DFT results

beta-silicon nitride, Re$_{Si}$ center, M$_{tot}$ = 1 μ_B at q = -2, M$_{tot}$ = 0 μ_B at q = -3
functional: DD-r2SCAN
remark: one charge is never the lowest (negative U); such barriers missed their lab check, and real ones can be far lower
classical activation energy for electron capture at charge -2, from the CC diagram: 1.04 eV
Marcus activation energy for electron capture by the defect in charge state -2: 0.89 eV

monoclinic hafnium oxide, Va$_{Hf}$ center, total magnetic moment 1 μB for q = -1 and 0 μB for q = -2, metastable configuration at q = -1
functional: r²SCAN
remark: one charge is never the lowest (negative U); such barriers missed their lab check, and real ones can be far lower
classical activation energy for electron capture at charge -1, from the CC diagram: 0.98 eV

wurtzite GaN (space group P63mc), As on N's site next to a vacancy of Ga, net spin 1 μB at charge -2 and 0 μB at charge -3
functional: r²SCAN
remark: one charge would lose its carrier to a band; such barriers missed their lab check, and real ones can be far lower
classical activation energy for electron capture at charge -2, from the CC diagram: 0.21 eV
Marcus activation energy for electron capture by the defect in charge state -2: 0.21 eV

diamond cubic silicon, Ir$_{i}$ center, M$_{tot}$ = 1 μ_B at q = 0, M$_{tot}$ = 0 μ_B at q = -1
functional: HISS
remark: from an extrapolated curve; such barriers missed their lab check, and real ones can be far lower
hole capture barrier E$_{b}$ (classical, CCD, initial charge state q = -1): 0.60 eV

HfSiO4 (space group I41/amd), vacancy of Si, net spin 1 μB at charge -3 and 0 μB at charge -4, in a metastable form at charge -4
functional: r²SCAN
remark: one charge is never the lowest (negative U); such barriers missed their lab check, and real ones can be far lower
classical activation energy for electron capture at charge -3, from the CC diagram: 0.88 eV
Marcus activation energy for electron capture by the defect in charge state -3: 1.25 eV

4H-silicon carbide (space group #186), Va$_{Si}$-Va$_{Si}$ associate, at the h site of Si and the k site of Si, spin moment 6 μB in charge state -2 and 5 μB in charge state -3, metastable in charge states -2 and -3
functional: DD-r2SCAN
remark: the same atoms are lower as another defect; the pair isn't bound at some charges; from an extrapolated curve; such barriers missed their lab check, and real ones can be far lower
classical activation energy for electron capture at charge -2, from the CC diagram: 0.08 eV

α-quartz SiO2 (space group P3221), Hg on Si's site, net spin 1 μB at charge -1 and 0 μB at charge -2, in a metastable form at charge -2
functional: DD-r2SCAN
remark: such barriers missed their lab check, and real ones can be far lower
classical activation energy for electron capture at charge -1, from the CC diagram: 2.06 eV
Marcus activation energy for electron capture by the defect in charge state -1: 2.47 eV

β-gallium oxide, As$_{O}$ center, O site with Ga coordination number 3 and average bond distance 1.87 Å, supercell moment 0 μB for charge +1, 1 μB for charge 0, metastable atomic arrangement for charge 0
functional: HSE
remark: one charge is never the lowest (negative U); from an extrapolated curve; such barriers missed their lab check, and real ones can be far lower
classical activation energy for electron capture at charge +1, from the CC diagram: 0.24 eV
Marcus activation energy for electron capture by the defect in charge state +1: 0.20 eV

monoclinic zirconia (space group #14), Ca$_{Zr}$ center, M$_{tot}$ = 0 μ_B at q = 0, M$_{tot}$ = 1 μ_B at q = -1
functional: HSE
remark: one charge is never the lowest (negative U); the carrier changes its orbital on the way; one vibration describes it poorly; the host also self-traps holes; such barriers missed their lab check, and real ones can be far lower
hole capture barrier E$_{b}$ (classical, CCD, initial charge state q = -1): 0.77 eV

IGZO (space group #10), S$_{O}$ center, cation-ordered model, O sublattice site surrounded by 2 Ga + 2 Zn at 1.99 Å on average, spin moment 1 μB at charge +3 and 0 μB at charge +2, higher-energy local minimum at charge +3
functional: HSE
remark: one charge is never the lowest (negative U); an unsure charge correction; such barriers missed their lab check, and real ones can be far lower
classical activation energy for electron capture at charge +3, from the CC diagram: 1.06 eV
Marcus activation energy for electron capture by the defect in charge state +3: 0.97 eV
hole capture barrier E$_{b}$ (classical, CCD, initial charge state q = +2): 0.18 eV
Marcus barrier height for hole trapping at the defect with charge +2: 0.17 eV

zinc blende SiGe (space group #216), Mn$_{Si}$ center, ordered compound, not a random alloy, M$_{tot}$(q = +1) = 2 μB, M$_{tot}$(q = 0) = 3 μB
functional: r²SCAN
remark: may be a broken-symmetry spin state; one charge would lose its carrier to a band; such barriers missed their lab check, and real ones can be far lower
hole capture barrier E$_{b}$ (classical, CCD, initial charge state q = 0): 0.05 eV
Marcus barrier height for hole trapping at the defect with charge 0: 0.05 eV